Computed values

1. bare a-InGaZnO4, one impact of a neutral 5 eV H atom, normally incident, aim offset 0.1 Å from the highest In atom, line passing O (at the top) at 1.69 Å and In (1.2 Å below the top) at 0.10 Å, slab 0 K: r²SCAN molecular dynamics (remark: one trajectory, not a mean; a learned potential made the glass) largest kinetic energy acquired by a recoiling Ga atom of the target 0.01 eV, largest kinetic energy acquired by a recoiling Zn atom of the target 0.00 eV